Compound & Symmetry & System & Method & Remark & Result \\
\hline
3-atom Sb cluster on the Ru(0001) surface & - & minimum-energy configuration found, non-reacted with the surface & RPBE & the same calculation in r2SCAN+rVV10 missed its lab check & −E_form per atom of the adsorbed cluster, relative to isolated adatoms (positive = stable) 0.03 eV; detachment energy of one atom to an isolated adatom 0.06 eV; binding energy per atom relative to free atoms (positive = bound) 3.96 eV \\
interstitial B in a stack of orthorhombic Hf0.5Zr0.5O2 between TiN(111) electrodes with 5.6 more O per nm² & - & 1.6 Å from the electrode's outer plane at interface 1, 6.3×10¹³ per cm² & GGA-PBEsol & one site in one model; the defect moves or rebonds away from this site & number of electrons transferred from the defect to the electrode (Bader) -0.12; Bader charge of the B atom -0.83 e \\
2H-MoSe2 (P63/mmc) with Re on 2% of the Mo sites (3.2×10²⁰ cm⁻³) & - & bulk layered crystal, periodic array of neutral dopants, at the undoped r2SCAN+rVV10 lattice, no spin-orbit coupling & r²SCAN on r²SCAN+rVV10 geometries & the same calculation in HSE06 missed its lab check & calculated Δ(E_C − E_V) on doping for the host-like band edges -0.013 eV \\
gas-phase reaction PdBr → Pd + Br & - & - & ωB97M(2)//PBE0-D3(BJ) & not checked against measurements & BDE at 298 K 232.7 kJ/mol \\
the reaction CH3N(CH2)CH3* → CH3N(CH2)CH2* + H* on Al/Rh-terminated RhAl(110) & - & - & rev-vdW-DF2 & this method missed its lab check & reaction barrier measured from the adsorbed reactant 0.74 eV \\
O vacancy with added S near the amorphous HfO₂/amorphous In₂O₃ interface & - & d_int = 2.0 Å (in a-HfO₂, from interface #1) & HISS & one site in one model; one charge is only metastable; the same calculation in HSE06 missed its lab check & +4/+3 CTL referenced to the VBM of amorphous In₂O₃ 3.42 eV \\
TaSi2 & P6222 & 0.2 at.% excess Si & PBEsol + transition-state theory with r²SCAN vibrations & the same calculation in r2SCAN missed its lab check on diffusion in compounds; a lower path may exist & local Arrhenius slope −k_B ∂ln D/∂(1/T) at 300 °C for net-transport, non-tracer D of Si along c 3.68 eV; log₁₀(D_c / cm² s⁻¹) for net Si transport at 100 °C (non-tracer) -50.6; log₁₀(D_c / cm² s⁻¹) for net Si transport at 300 °C (non-tracer) -33.3; log₁₀(D_c / cm² s⁻¹) for net Si transport at 400 °C (non-tracer) -28.4 \\
O interstitial in low-density amorphous InGaZnO₄ (4.75 g/cm³) & - & at a site where it rests at charge 0 as a peroxide ion, with O bonded to Ga at 1.89 Å, In at 2.15 Å, and O bonded to Zn at 2.05 Å, In at 2.22 Å, Fermi level at the conduction band minimum, against ½O2 & HSE & a learned potential made the glass; not checked against measurements, and a related check on crystals missed; one site in one model; includes a lasting rearrangement of the glass & formation energy at charge 0 1.04 eV; formation energy at charge -2 -1.47 eV \\
gaseous ZrCpCl2⁻ & - & triplet, anion of: dichloro(cyclopentadienyl)zirconium & r²SCAN-D4//ωB97X-D3(BJ) & a ground state's spin is unsure & S–T gap E_singlet − E_triplet (without ZPVE) 0.18 eV \\
non-crystalline In–Ga–Zn oxide with [In]:[Ga]:[Zn] = 4:1:1 & - & O atom (bonded to 1 In, 1 Ga and 2 Zn at 1.81 to 2.17 Å), pristine structure from quench run 2 & HSE06 on r²SCAN geometries & such values missed their lab check; a learned potential made the glass & C_Q (e²qQ/h) of ¹⁷O 3.24 MHz \\
[In(C₃H₄N₂)(H₂O)₅]³⁺ dissolved in water & - & octahedral, singlet, ligand bound by 1 ring N, protonated at ring N; ligand, in any protonation state: imidazole & B3LYP-D4/C-PCM with no outer waters & - & In–N(ring) bond length 2.156 Å; shortest In–O(water) distance 2.217 Å; length of the longest indium–water bond 2.222 Å \\
amorphous Al2O3 with 7.2 OH per nm² & - & surface Al atom (bonded to 5 O, and to N of the adsorbate; 2.0 Å below the adsorbate-free surface's top heavy atom) beside intact adsorbed N2H4, coverage 0.90 per nm² & HSE06 ΔSCF on r²SCAN+rVV10 geometries & one small patch, and a learned potential made the glass; the surface is metastable, as it has a lower form & binding energy offset of the aluminum 2p3/2 photoemission peak from the substrate's own peak 0.66 eV \\